rhombohedral ordered Sn0.25Si0.25Ge0.5 (R3m), under uniaxial strain of -0.8% in the [0001] direction / GFN1-xTB (tight binding) / ΔE vs. the undeformed cell: 0.451 meV/atom / uniaxial stress (tension positive): -0.766 GPa
zinc blende gallium arsenide, +4.5% [110]/[001] shear strain / GFN1-xTB (tight binding) / ΔE vs. the undeformed cell: 5.340 meV/atom / tangential stress: 1.630 GPa
cubic ordered Sn0.375Si0.125Ge0.5 (P-43m), under biaxial strain of +1.2% in the (001) plane / GFN1-xTB (tight binding) / ΔE vs. the undeformed cell: 1.908 meV/atom / average in-plane normal stress (+ tensile, − compressive): 0.924 GPa
monoclinic HfPtSe4 (P2/m), under biaxial strain of -0.5% in the (100) plane / rVV10 / ΔE vs. the undeformed cell: 0.429 meV/atom / average in-plane normal stress (+ tensile, − compressive): -0.560 GPa
CuAu-ordered Ga0.5Al0.5N, -1.5% biaxial strain in (110), no Poisson relaxation / DFT (PBE) / ΔE vs. the undeformed cell: 6.762 meV/atom / average in-plane normal stress (+ tensile, − compressive): -6.492 GPa
trigonal NbS3SeW (P3m1), +2.4% biaxial strain in (0001), no Poisson relaxation / PBE+D3(BJ) / ΔE vs. the undeformed cell: 15.55 meV/atom / average in-plane normal stress (+ tensile, − compressive): 5.548 GPa
Pb2SeTe (R-3m), +2% biaxial strain in the (0001) plane / GFN1-xTB (tight binding) / ΔE vs. the undeformed cell: 5.597 meV/atom / average in-plane normal stress (+ tensile, − compressive): 1.631 GPa
hexagonal Be3La2P4 (P-6m2), under biaxial strain of -0.75% in the (0001) plane / PBE+D3 / ΔE vs. the undeformed cell: 1.497 meV/atom / average in-plane normal stress (+ tensile, − compressive): -1.428 GPa
orthorhombic AlInN3Sc (Imm2), under uniaxial strain of -1.5% in the [001] direction / DFT (PBEsol) / ΔE vs. the undeformed cell: 2.974 meV/atom / uniaxial stress (tension positive): -5.657 GPa
3C-silicon carbide, +3.6% strain along [110], no Poisson relaxation / PBEsol+D3(BJ) / ΔE vs. the undeformed cell: 19.96 meV/atom / uniaxial stress (tension positive): 16.70 GPa
HfZrO4 (P-4m2), +2% biaxial strain in the (001) plane / DFT (PBE) / ΔE vs. the undeformed cell: 14.56 meV/atom / average in-plane normal stress (+ tensile, − compressive): 10.28 GPa
tetragonal tungsten trioxide (P4/ncc), under biaxial strain of +1.2% in the (001) plane / DFT (PBEsol) / ΔE vs. the undeformed cell: 1.367 meV/atom / average in-plane normal stress (+ tensile, − compressive): 1.306 GPa